Q: What does rev-vdW-DF2 give for Al(C2H5)(hfac) adsorbed on Al/Cu-terminated η2-CuAl(001) (axes b < c < a) (hfac: hexafluoroacetylacetonate)?
A: The minimum bond length from adsorbed-species aluminum to surface copper is 2.38 Å, the shortest Al_ads–Al_surf distance is 2.89 Å, the minimum bond length from adsorbed-species oxygen to surface aluminum is 1.90 Å, the minimum bond length from adsorbed-species carbon to surface aluminum is 2.17 Å, the Al–C bond distance in the adsorbate is 1.96 Å and the d_max(C-C) within the adsorbate is 1.54 Å.